crystal	space group	method	formation energy referenced to the Imm2 phases of SiC and SnC [meV/atom]
SnSiC2	#8	HISS	83.47